Calculated properties

Compound  Space group  Case  Method  Remark  Surface energy σ [J/m^2]
RhAuIn4  P4/mmm  (101) surface plane, 7.4 Å film  HSEsol  doubtful: it includes the strain energy of another functional's geometry  0.91
Ca5Se4Te  I4/m  (001) surface plane, 11.9 Å film  PET-MAD-S 1.6 (machine-learned potential)  -  0.39
TiVCoAl  F-43m  (110) surface plane, 10.5 Å film  DFT (r2SCAN)  -  2.39
TiVO4  P21/m  (010) surface plane, 5.5 Å film  DFT (r2SCAN)  -  0.34
Ta2WB2  P4/mbm  (100) surface plane, 12.1 Å film  DFT (r2SCAN)  -  3.92
Sc5PdGa4  P4/mmm  (110) surface, 9.4 Å film  DFT (r2SCAN)  -  1.29
Sr4PbS5  I4/m  (110) surface plane, 13.3 Å film  DFT (PBEsol)  -  0.69
AgInZrTe3  P21/m  (010) surface plane, 4.1 Å film  DFT (PBEsol)  -  0.33
RuPtNi3Al5  P4mm  (110) surface plane, 4.2 Å film  hybrid DFT (HSE06)  doubtful: it includes the strain energy of another functional's geometry  1.86
SrAgCu  I-4m2  (100) surface plane, 4.3 Å film  hybrid DFT (HSE06)  doubtful: it includes the strain energy of another functional's geometry  0.71
In4PAs3  R-3m  (11-20) surface plane, 4.0 Å film  DFT (LDA)  doubtful: it includes the strain energy of another functional's geometry  0.61
LaZr2Sn  Cmcm  (001) surface plane, 8.8 Å film  HISS  doubtful: it includes the strain energy of another functional's geometry  1.52
In2GaAl2As5  Imm2  (010) surface plane, 8.3 Å film  hybrid DFT (HSE06)  -  0.65
Nb7Ru  I4/mmm  (100) surface plane, 11.4 Å film  PET-OMat-S (machine-learned potential)  -  2.19
SrHg2In2  I4/mmm  (100) surface plane, 9.1 Å film  DFT (r2SCAN)  -  0.65
PdAuAg  C2  (100) surface, 4.6 Å film  EAM (force field)  -  1.11
Sn6SSe5  C2/m  (010) surface plane, 6.3 Å film  PET-OMat-S (machine-learned potential)  -  0.45
HfTiNbN3  P3m1  (11-20) surface, 7.7 Å film  DFT (PBEsol)  -  2.80
AgCdInSe3  Cm  (010) surface plane, 10.7 Å film  DFT (PBEsol)  -  0.32
PtAu3  P-6m2  (11-20) surface plane, 5.6 Å film  HISS  doubtful: it includes the strain energy of another functional's geometry  1.32
Y3RuAl3Sn2  P-62m  (10-10) surface plane, 12.4 Å film  PET-MAD-S 1.6 (machine-learned potential)  -  1.24
HfSnGe2O8  Imm2  (010) surface plane, 9.9 Å film  SG4  doubtful: it includes the strain energy of another functional's geometry  1.03
Cu2CdGeS3Te  Cm  (010) surface plane, 4.0 Å film  DFT (r2SCAN)  -  0.46
BaScAgS2Se  Cmcm  (110) surface plane, 11.5 Å film  HISS  doubtful: it includes the strain energy of another functional's geometry  0.41